{"compound": "tetragonal La5 S1 Sb4", "space_group": "#87", "system": "element: Sb", "method": "r²SCAN", "range of the isomer shifts of ¹²¹Sb's sites [mm/s]": 0.00, "quadrupole coupling of ¹²¹Sb [mm/s]": 0.23}